Computed values

Task: estimate the LDA result for a 2D sheet of Ga2Se3 (C2/m, monoclinic) (layer count 1).
Answer: ionisation energy 5.4 eV

Task: estimate the PBEsol result for the (11-20) facet of KErTe2 (R-3m, rhombohedral) (4.4 Å thin film).
Answer: ionisation energy 5.1 eV

Q: What does SOGGA give for the (11-20) facet of K3LaBr6 (R-3, rhombohedral) (12.4 Å thin film)?
A: The ionisation energy is 6.1 eV.

Q: What does HSE06 give for the (010) surface of InAlS2 (Ima2) (18.0 Å film)?
A: The ionisation energy is 5.3 eV.

Task: estimate the HSE06 result for the (11-20) surface of KNaTeBr6 (P312) (11.0 Å film).
Answer: ionisation energy 6.8 eV

Task: estimate the HSE06 result for the (001) facet of In2HfCl2Br4 (C2/m, monoclinic) (11.9 Å thin film).
Answer: ionisation energy 7.0 eV

Q: What does SOGGA give for the (100) facet of K2NiF4-type Ba2ZrO4 (10.4 Å thin film)?
A: The ionisation energy is 3.7 eV.

Task: estimate the rev-vdW-DF2 result for a 2D sheet of ordered In0.5Ga0.5S0.25Se0.75 (Pm, monoclinic) (N = 2 layers) (remark: doubtful).
Answer: ionisation energy 6.0 eV